{"formula": "Sn2Cu4Sr", "sg": "I4/mcm", "xc": "r2SCAN meta-GGA", "Sr 4d PDOS at EF (states/eV/Sr atom)": 0.32, "Cu 3d PDOS at EF (states/eV/Cu atom)": 0.10, "Sn 5s PDOS at EF (states/eV/Sn atom)": 0.038, "Sn 5p PDOS at EF (states/eV/Sn atom)": 0.48}
{"formula": "Co2FeHf", "sg": "R-3m", "xc": "r2SCAN meta-GGA", "Hf 5d PDOS at EF (states/eV/Hf atom)": 0.74, "Fe 3d PDOS at EF (states/eV/Fe atom)": 0.58, "Co 3d PDOS at EF (states/eV/Co atom)": 0.85}
{"formula": "Ir5Fe", "sg": "Cm", "xc": "r2SCAN meta-GGA", "Fe 3d PDOS at EF (states/eV/Fe atom)": 0.57, "Ir 5d PDOS at EF (states/eV/Ir atom)": 0.91}
{"formula": "VPdS2", "sg": "R-3m", "xc": "r2SCAN meta-GGA", "Pd 4d PDOS at EF (states/eV/Pd atom)": 0.38, "V 3d PDOS at EF (states/eV/V atom)": 0.73, "S 3p PDOS at EF (states/eV/S atom)": 0.13}
{"formula": "BaSr5Au4", "sg": "C2/m", "xc": "r2SCAN meta-GGA", "Ba 5d PDOS at EF (states/eV/Ba atom)": 1.01, "Sr 4d PDOS at EF (states/eV/Sr atom)": 0.80, "Au 5d PDOS at EF (states/eV/Au atom)": 0.036}
{"formula": "PtRh6Ru", "sg": "P4/mmm", "xc": "r2SCAN meta-GGA", "Ru 4d PDOS at EF (states/eV/Ru atom)": 1.17, "Rh 4d PDOS at EF (states/eV/Rh atom)": 1.11, "Pt 5d PDOS at EF (states/eV/Pt atom)": 0.90}
{"formula": "B1 ScS", "xc": "r2SCAN meta-GGA", "Sc 3d PDOS at EF (states/eV/Sc atom)": 0.88, "S 3p PDOS at EF (states/eV/S atom)": 0.066}
{"formula": "SrBa2SbO6", "sg": "R-3", "xc": "r2SCAN meta-GGA", "Ba 5d PDOS at EF (states/eV/Ba atom)": 0.078, "Sr 4d PDOS at EF (states/eV/Sr atom)": 0.036, "Sb 5s PDOS at EF (states/eV/Sb atom)": 0.00, "Sb 5p PDOS at EF (states/eV/Sb atom)": 0.005, "O 2p PDOS at EF (states/eV/O atom)": 0.92}
{"formula": "BaZn2Ga3", "sg": "P6/mmm", "xc": "r2SCAN meta-GGA", "Ba 5d PDOS at EF (states/eV/Ba atom)": 0.43, "Zn 3d PDOS at EF (states/eV/Zn atom)": 0.012, "Ga 4s PDOS at EF (states/eV/Ga atom)": 0.092, "Ga 4p PDOS at EF (states/eV/Ga atom)": 0.36}
{"formula": "AgK2I4", "sg": "P21/m", "xc": "r²SCAN+rVV10", "Ag 4d PDOS at EF (states/eV/Ag atom)": 0.051, "I 5p PDOS at EF (states/eV/I atom)": 0.15}
{"formula": "ZnTi2Ge3", "sg": "Amm2", "xc": "r2SCAN meta-GGA", "Ti 3d PDOS at EF (states/eV/Ti atom)": 1.04, "Zn 3d PDOS at EF (states/eV/Zn atom)": 0.019, "Ge 4s PDOS at EF (states/eV/Ge atom)": 0.019, "Ge 4p PDOS at EF (states/eV/Ge atom)": 0.16}
{"formula": "ε-Hf3N2", "xc": "r2SCAN meta-GGA", "Hf 5d PDOS at EF (states/eV/Hf atom)": 0.34, "N 2p PDOS at EF (states/eV/N atom)": 0.067}